Simulation summary

- PhMe adsorbed on Mo(110): r2SCAN+rVV10//rev-vdW-DF2 (remark: the same calculation in rev-vdW-DF2 missed its lab check on binding energies) Gibbs free energy change on adsorption (harmonic) at 200 °C and 10 Pa -1.51 eV, Gibbs free energy change on adsorption (harmonic) at 300 °C and 10 Pa -1.22 eV, Gibbs free energy change on adsorption (harmonic) at 400 °C and 10 Pa -0.93 eV
- H2O on Al-terminated gamma-TiAl(110): r2SCAN+rVV10//rev-vdW-DF2 (remark: the same calculation in rev-vdW-DF2 missed its lab check on binding energies; the slab's lower magnetic state isn't used) Gibbs free energy change on adsorption (harmonic) at 200 °C and 10 Pa 0.39 eV, Gibbs free energy change on adsorption (harmonic) at 300 °C and 10 Pa 0.59 eV, Gibbs free energy change on adsorption (harmonic) at 400 °C and 10 Pa 0.79 eV
- CH3C(CH3)NCCH on the Co/Si-terminated (100) surface of CoSi: rev-vdW-DF2 (remark: this method missed its lab check on binding energies) Gibbs free energy change on adsorption (harmonic) at 200 °C and 10 Pa -1.08 eV, Gibbs free energy change on adsorption (harmonic) at 300 °C and 10 Pa -0.76 eV, Gibbs free energy change on adsorption (harmonic) at 400 °C and 10 Pa -0.45 eV
- MoO2I adsorbed on Si-terminated Mo3Si(110): RPBE//rev-vdW-DF2 (remark: the same calculation in rev-vdW-DF2 missed its lab check on binding energies) Gibbs free energy change on adsorption (harmonic) at 200 °C and 10 Pa -1.57 eV, Gibbs free energy change on adsorption (harmonic) at 300 °C and 10 Pa -1.26 eV, Gibbs free energy change on adsorption (harmonic) at 400 °C and 10 Pa -0.95 eV